Simulation summary

We ran WC on Sb substituting for Si in kalsilite (KAlSiO4) (P63) (1 in 6) (remark: doubtful: it includes the strain energy of another functional's geometry) and found that its substitutional energy is 6.8 eV.